Simulation summary

Crystal & Symmetry & Case & Method & Computed smallest direct gap [eV] & experimental value \\
\hline
Ca$_{2}$NF & P-3m1, no. 164 & - & GW (G0W0@PBE) & 2.435 & - \\
3R-WS$_{2}$ & - & at 4.5 GPa & GW (G0W0@PBE) & 2.393 & WS2 (3R, R3m) at ambient pressure: smallest direct gap 2.06 eV (77 K, A exciton transition energy, exciton binding not added) \\
CdCl$_{2}$ & - & two-dimensional (2D) nanosheet & r2SCAN & 4.668 & - \\
PbSrSe$_{2}$ & R-3m, no. 166 & on the lattice of CaPbSe2 & LDA & 1.442 & - \\
cubic antiperovskite PbCa$_{3}$O & - & - & PBE0 & 0.823 & - \\
AlGa$_{3}$Zn$_{2}$O$_{8}$ & R-3m, no. 166 & +1.5% biaxial strain in the (0001) plane, other dimensions held & HSE06@PBE & 4.417 & - \\
wurtzite InN & P63mc & - & B3LYP & 1.101 & band gap 0.7 eV (approximate) \\
wurtzite ZnO & P63mc & - & GW (G0W0@PBE) & 2.081 & band gap 3.37 eV (wurtzite) \\
ZnCd$_{3}$S$_{3}$Se & Pm, no. 6 & - & HSE06 & 2.239 & - \\
ZnNaAs & P4/nmm, no. 129 & - & PBE & 0.498 & - \\
Al$_{2}$Ga$_{2}$GeO$_{8}$ & C2/m, no. 12 & +2% uniaxial strain along [001], other dimensions held & PBE & 2.853 & - \\
AlNaTe$_{2}$ & I4/mcm, no. 140 & - & PBE & 1.222 & - \\